copper (111) (Fm-3m) on top of calcium stannate (0001) (R-3)
functional: r²SCAN+rVV10
remark: this method failed a lab check: work of separation
work of separation (WoS): 0.573 J/m^2

Hf3AlN (010) (Cmcm) on top of potassium oxide (110) (Fm-3m)
functional: r²SCAN+rVV10
remark: this method failed a lab check: work of separation
work of separation (WoS): 2.32 J/m^2